Calculated properties

According to harmonic transition-state theory on rev-vdW-DF2, the transfer of one hydrogen atom from CH3CH(CH3)OH* to the surface, leaving CH3C(CH3)OH*, on Rh(111) initially covered with 1.9 Cp rings/nm² (periodic surface cell of 1.57 square nanometres) (remark: this method missed its lab check on clean surfaces' barriers; may be too fast, as any rise to the separated fragments isn't counted) has a log10 of the forward rate constant in s⁻¹ (200 °C) of 6.3, a log10 of the forward rate constant in s⁻¹ (300 °C) of 7.5 and a log10 of the forward rate constant in s⁻¹ (400 °C) of 8.3. At the harmonic transition-state theory on optB88-vdW//rev-vdW-DF2 level, MoO2I2* → MoOI2* + O* on Mo(321) precovered with 5.4 Al/nm² (periodic surface cell of 1.11 square nanometres) (remark: the same calculation in rev-vdW-DF2 missed its lab check on clean surfaces' barriers; may be too fast, as any rise to the separated fragments isn't counted) shows a log10 of the reaction probability per collision from the gas (300 °C) of 0.0. At the rev-vdW-DF2 level, the transition state for diffusion of N into the Al-terminated γ-TiAl(110) surface (indices of the four-atom cell, 1.5 N atoms/nm², between its most stable site on the surface and that up to 2.15 Å deep) shows a largest displacement of a host atom of 0.52 Å and a strain energy of the host lattice of 0.84 eV. At the HISS + one-dimensional multiphonon theory with HSE06 coupling level, a vacancy of Si in ZrSiO4 [I41/amd] (net spin 0 μB at charge -2 and 1 μB at charge -3, in a metastable form at charge -2) (remark: one charge is never the lowest (negative U); a lower electronic state was found; one vibration describes it poorly; near or past the s-wave limit, so it only shows fast capture; such values missed their lab check badly, and real capture can be far faster) shows a direct multiphonon capture cross-section at 300 K (hole capture at charge -3) of 2.3e-13 cm². According to rev-vdW-DF2, an ordered monolayer of the carboxylic acid C11H5F17O2 (R-COOH → RCOO* + ½ H2, R = 1H,1H,2H,2H-perfluorodecyl) on bare WC(0001), ending in W (2.28 molecules per nm², 1 per cell) (remark: this kind of calculation missed its lab check; a carboxylate has bent over, and binds through its carbon too) has a monolayer thickness (from the uncoated surface's top atom to the molecules', not counting H) of 10.1 Å. According to r2SCAN+rVV10, the band of the O-H stretch of weakly hydrogen-bonded OH bonded to Ru and Si (one mode per cell) at the reacting site after the step O-H* + Ru(EtCp)(dmpd) → O-Ru(dmpd)* + EtCpH (dmpd = 2,4-dimethylpentadienyl) on OH-terminated α-cristobalite SiO2(101) with 4.9 single Si-OH groups per nm² (slab model with a cell area of 1.6 nm²) (remark: such values missed their lab check in r2SCAN+rVV10; the product may have lower forms; rough for a hydrogen-bonded group) has an anharmonic wavenumber (Morse estimate) of 3424 cm-1. According to harmonic transition-state theory on r2SCAN+rVV10//rev-vdW-DF2, CH3OH(ads) → CH3O(ads) + H(ads) on Ru(0001) with 2.9 nm⁻² of preadsorbed trimethylenemethane (1.02 nm² cell, tmm: trimethylenemethane) (remark: the same calculation in rev-vdW-DF2 missed its lab check on clean surfaces' barriers) has a log10 of the forward rate constant in s⁻¹ (200 °C) of 4.8, a log10 of the forward rate constant in s⁻¹ (300 °C) of 5.8, a log10 of the forward rate constant in s⁻¹ (400 °C) of 6.5, a log10 of the backward rate constant in s⁻¹ (300 °C, per site at unit coverages) of 1.0 and a log10 of the reaction probability per collision from the gas (300 °C, if the layer doesn't block it) of -6.6. At the r2SCAN+rVV10 level, a C atom (bonded to H and 2 C; one of 3 alike) of intact adsorbed HfCp(NMe2)3 on hydroxylated m-HfO2(001) at a bridging OH coverage of 7.6 nm⁻² (surface coverage 0.95 nm⁻²) (remark: partly dissociated, with a bond stretched by over 18%; at best metastable, as a reacted form is lower) shows a bond length C-H of 1.08 Å, a shortest bond length C-C of 1.39 Å, a longest bond length C-C of 1.41 Å and a height above the adsorbate-free surface's top heavy atom of 2.4 Å. At the HSE06 hybrid DFT level, a rhodium dopant on a gallium site (Rh_{Ga}) in CuAu-I ordered InGaAs2 (M_tot = 1 μ_B at q = +1, M_tot = 2 μ_B at q = 0) (remark: the spin is unsure; such values missed their lab check) shows an emission width at 0 K (electron capture at charge +1) of 0.11 eV. According to r2SCAN meta-GGA, Mn on Ge's site in rutile GeO2 [P42/mnm] (net spin 3 μB at charge 0 and 4 μB at charge -1) (remark: a lower electronic state was found; such energies were too low in their lab check) has a vertical photoionization energy (electron release from charge -1) of 1.32 eV and a vertical emission energy if radiative (hole capture at charge -1) of 1.19 eV. According to r2SCAN ΔSCF on r2SCAN+rVV10 geometries, a Si atom (bonded to 4 O) of intact adsorbed Si(OEt)4 on clean Ge(100)-p(2×2) surface with asymmetric dimers (surface coverage 0.78 nm⁻²) (remark: its lab check passed, but had no case like this) has a core-level Si 2p3/2 binding energy (from the vacuum level of the adsorbate-free surface, calibrated to one measured line) of 107.83 eV. According to r2SCAN meta-GGA, an In atom (bonded to 6 O and 1 H; to 6 O without the defect; 1.97 Å from the defect) at interstitial H (charge -1; as H on metal; nearest metals In at 1.8 Å, In at 2.0 Å, Ga at 2.7 Å, Ga at 2.9 Å and Ga at 3.0 Å) in amorphous In-Ga-O with In:Ga = 1:2 (remark: such values missed their lab check, which had only other elements; a learned potential made the glass; usually not the lowest form at this charge) has a quadrupole coupling C_Q of ¹¹⁵In of 139 MHz and a field-gradient asymmetry η of 0.25. According to r2SCAN on HSE06 geometries, the hafnium–zinc complex (Hf_{In}–Zn_{In}) in bixbyite indium(III) oxide (charge +1, spin 1/2, on the In site with 6 O at a mean 2.19 Å and the In site with 6 O at a mean 2.19 Å, about C1 symmetry, nucleus: Hf with 6 O at 2.04 to 2.20 Å, part of the defect, 5.07 Å from the atom with the most spin) (remark: a lower, rearranged state exists) has a net spin on the atom (in its Voronoi cell) of -0.001 electrons. According to HSE06 on r2SCAN geometries, an In atom (bonded to 5 O at 2.08 to 2.20 Å) in amorphous In-Zn oxide (In:Zn = 1:1) (defect-free, quenched sample 6) (remark: such values missed their lab check, which had only other elements; a learned potential made the glass; the sign means little, as η is near 1) has a quadrupole coupling C_Q of ¹¹⁵In of 153 MHz. At the rev-vdW-DF2 level, dmap adsorbed on Al/Ni-terminated NiAl(110) precovered with 2.4 dmap per nm² (1.64 nm² cell, dmap: 1-dimethylamino-2-propoxide) (remark: this method missed its lab check on clean surfaces; the layer rearranges into a higher form than its reference, and a lower one may exist; the layer has a lower arrangement that the search missed; the clean surface's cell may differ in width) shows a change in adsorption energy from the clean surface (positive if weaker) of 1.21 eV. According to optB86b-vdW, an antiparallel bilayer of PtS2 sliding from AbC AcB to AbC BaC stacking (under a vertical pressure of 2 GPa, sites lettered from the bottom, anions in capitals) (remark: not checked against measurements; this method probably binds layers somewhat too strongly) has a sliding barrier of 42.18 meV per unit cell and a sliding barrier per area of 3.878 meV/Å². At the r2SCAN meta-GGA level, an In atom (bonded to 4 O; to 5 O without the defect; 2.34 Å from the defect) at an O vacancy (charge +2; the missing O was bonded to 3 In and 1 Ga; nearest metals Ga at 2.2 Å, In at 2.3 Å, In at 2.8 Å and Ga at 3.9 Å) in amorphous In-Ga-Zn oxide (In:Ga:Zn = 10:1:1) (remark: not checked against measurements; a learned potential made the glass; includes a lasting rearrangement of the glass; without the cell's charged background, about 0.2 eV higher per unit of positive charge; with the core hole its sign may differ) shows an initial-state In 1s binding-energy shift (relative to its element's mean in the defect-free film) of 0.09 eV and an initial-state In 1s binding-energy shift (relative to the same atom without the defect) of 0.27 eV. At the TASK on r2SCAN geometries level, diamond (Fd-3m) with As on 0.781% of the C sites (1.4×10²¹ cm⁻³) (periodic array of neutral dopants, at the undoped r2SCAN lattice, no spin-orbit coupling) (remark: not checked against measurements) shows a Fermi level above the conduction band edge of 0.294 eV. At the r2SCAN+rVV10 level, the etch step *GaCl + Cl2(g) → *GaCl-Cl + Cl (on 1 N), where Cl is shared with Ga (Cl2 splitting its Cl-Cl bond; once the site has reacted with 1 Cl2) on GaN (10-10) surface, no adsorbates (in-plane supercell area: 0.99 nm2) shows a zero-point correction to the adsorption energy before reaction of 0.02 eV. At the RPBE//rev-vdW-DF2 level, the elementary reaction SiH3CH3* → SiH2CH3* + H* on the Si-terminated (111) surface of C54-phase TiSi2 at a preadsorbed I coverage of 5.9 nm⁻² (periodic surface cell of 1.36 square nanometres) (remark: not checked against measurements; the surface itself rearranges; the layer has a lower arrangement that the search missed) shows a reaction energy (each species adsorbed separately) of 0.76 eV. According to r2SCAN on HSE06 geometries, the aluminum–hydrogen complex (Al_{Ti}–H_{i}) in rutile titania (charge -1, spin 1/2, about C1 symmetry, nucleus: Ti with 6 O at 1.87 to 2.05 Å, 2.89 Å from the atom with the most spin) (remark: hardly checked against measurements for such a metal; much of the isotropic part may be the PAW potential's error; the orbital term is left out, and may be large; in a test radical the isotropic part was over 25% off the all-electron value) has an isotropic ⁴⁷Ti hyperfine coupling a of 0.72 MHz. According to r2SCAN-D4/SMD//B3LYP-D4, the Si-Si bond of the SiGe cluster model SiF3-Si(SiH3)(GeH3)2 undergoing oxidation by HO2⁻ in aqueous solution (microsolvated by 3 additional H2O, c(etchant) = 1 mol/L, oxidation in multiple steps) (remark: this method missed its lab check) has a Gibbs energy barrier at 25 °C (largest rise from the reactants or any minimum reached first) of 24.0 kJ/mol and a log10 of the Eyring rate per bond in s⁻¹ (25 °C, 1 mol/L of etchant) of 8.6. According to harmonic transition-state theory on r2SCAN+rVV10//rev-vdW-DF2, MoO2Br2* + H* → MoO2Br* + HBr* on Si-terminated tetragonal MoSi2(112) at a precoverage of 7.3 H/nm² (periodic surface cell of 1.24 square nanometres) (remark: the same calculation in rev-vdW-DF2 missed its lab check on clean surfaces' barriers; the surface itself rearranges; the layer rearranges into a higher form than its reference, and a lower one may exist; may be too fast, as any rise to the separated fragments isn't counted) has a log10 of the forward rate constant in s⁻¹ (200 °C, per site at unit coverages) of -2.1, a log10 of the forward rate constant in s⁻¹ (300 °C, per site at unit coverages) of 0.8 and a log10 of the forward rate constant in s⁻¹ (400 °C, per site at unit coverages) of 2.8. According to HISS, the yttrium–hydrogen complex (Y_{Zr}–H_{i}) in HZO [Pc, no. 7] (total magnetization (μB): 1 for q = -1, 0 for q = -2, metastable minimum for q = -2) (remark: one charge is never the lowest (negative U); the host also self-traps holes; such values missed their lab check) has a vertical emission energy if radiative (hole capture at charge -2) of 1.13 eV. At the r2SCAN meta-GGA level, an O vacancy with added H near the Al2O3/Ga-terminated GaAs(001) interface (0.1 Å into the amorphous Al2O3 from interface 1, the upper cation-terminated (001) face of GaAs against Al2O3) (remark: one site in one model; shallow levels aren't counted; includes a wider rearrangement of the stack; its depth differs with its charge) shows a stable charge with the Fermi level at the VBM of GaAs of 3 e and a stable charge with the Fermi level at the CBM of GaAs of 1 e. At the DFT (PBEsol) level, the band of the symmetric Zn-O stretch of OH bonded to two Zn (one mode per cell) at the reacting site after the step O-H* + O-AlCl2* → (O)2AlCl* + HCl (earlier: AlCl3 monomer binds at O-H and loses Cl as HCl) on amorphous InGaZnO4 with a surface OH density of 6.9 nm⁻² (slab model with a cell area of 1.2 nm²) (remark: not checked against measurements; one small patch, and a learned potential made the glass; other bonds also changed, which the equation doesn't show; the product may have lower forms; less sure, as it couples to atoms that were held; rough, from few k-points) shows an infrared intensity (per cell, summed over both in-plane directions) of 60 km/mol. According to RPBE//r2SCAN+rVV10, the etch step (*GeH)(*Si)2Si(OH) + HF(g) + H2O(g) → (*GeH)(*Si)SiF(OH) + *SiH + H2O(g) (HF breaking the Si-Si back bond, with H2O as the proton's relay) on (100) surface of Si0.5Ge0.5 whose dimers each carry OH on silicon and H on germanium, on alternate sides of the row (Si site, nearest neighbors before the step: O 1.66 Å, Si 2.35 Å, Si 2.36 Å, Ge 2.47 Å, bond broken: 2.35 Å, cell area: 1.22 nm²) (remark: r2SCAN+rVV10 missed its lab check on barriers; one random arrangement of the alloy; other bonds change too) has an activation barrier (from the adsorbed state) of 1.78 eV, a transition-state energy (relative to the separated reactants) of 1.16 eV, a reverse barrier (from the adsorbed products) of 1.32 eV and an overall barrier (largest rise from any state to a later one, desorption included) of 1.78 eV. At the HSE06 hybrid DFT level, interstitial hydrogen near the interface between Si2N2O and Si(001) (8.4 Å on the Si side of interface 1, coordinated by 2 Si at charge +1 and by 1 Si at charge -1) (remark: one site in one model; a metastable level; this method missed its lab check; includes rebonding) shows a vertical level above valence band of Si (charge -1 to 0) of 0.39 eV, a relaxation energy after the vertical transition (charge -1 to 0) of 0.31 eV and a mass-weighted displacement ΔQ between the charge states (0/-1) of 5.0 amu^½ Å. According to PBE0-D3(BJ)//ωB97X-D3(BJ), the gas-phase dissociative electron attachment e⁻ + Nb(O)Et3 → Nb(O)Et2⁻ (rearranged) + C2H5 (remark: not checked against measurements; a ground state's spin is unsure) has a thermochemical threshold energy at 0 K of 2.05 eV. At the LAK on r2SCAN geometries level, an O atom (bonded to 3 In; 3.39 Å from the defect) at an O vacancy with one H 3.2 Å away (charge -1; as H on metal; the missing O was bonded to 2 In, 1 Ga and 1 Zn; the metals nearest to the vacant site are Ga at 1.5 Å, In at 1.9 Å, In at 2.1 Å, Ga at 3.7 Å and In at 3.8 Å) in amorphous In-Ga-Zn oxide (In:Ga:Zn = 4:1:1) (remark: such values missed their lab check; a learned potential made the glass; it may ionize in a larger cell; metals trap two of the electrons, and in HSE06 such forms are almost never as stable as charge +1; includes a lasting rearrangement of the glass) shows a quadrupole coupling C_Q of ¹⁷O of 4.93 MHz. At the HSE06 hybrid DFT level, a Ga vacancy near the interface of HfO2 on GaN(0001) (0.9 Å into the GaN from interface 1, the Ga face, (0001), of GaN against HfO2, at a site bonded to 3 N + 1 O, Fermi level at the VBM of GaN, against α-Ga) (remark: one site in one model; includes a wider rearrangement of the stack; a hybrid's energy for a metal is a doubtful reference; not checked against measurements) shows a formation energy (charge 0) of 6.96 eV. At the r2SCAN meta-GGA level, a Ga atom (bonded to 4 O; 3.10 Å from the defect) at an O vacancy holding one H (charge +1; as H on metal; the missing O was bonded to 3 Ga; nearest metals Ga at 1.8 Å, Ga at 2.1 Å, Ga at 2.9 Å, Ga at 3.1 Å and Ga at 3.7 Å) in amorphous Ga-Zn-O with Ga:Zn = 5:1 (remark: not checked against measurements; a learned potential made the glass; includes a lasting rearrangement of the glass; without the cell's charged background, about 0.2 eV higher per unit of positive charge; with the core hole its sign may differ) shows an initial-state Ga 1s binding-energy shift (relative to its element's mean in the defect-free film) of -0.06 eV and an initial-state Ga 1s binding-energy shift (relative to the same atom without the defect) of 0.09 eV.